Simulation summary

formula & case & functional & zero point energy (ZPE) [eV] & lowest vibrational frequency in the harmonic approximation [cm^-1] & highest vibrational frequency in the harmonic approximation [cm^-1] \\
\hline
gaseous AsO2(OH)⁻ & doublet, anion of: hydroxodioxoarsenic & ωB97X-D3(BJ) & 0.521 & 254 & 3838 \\
gaseous V(SH)3⁺ & doublet, cation of: tris(sulfanyl)vanadium & ωB97X-D3(BJ) & 0.763 & 105 & 2718 \\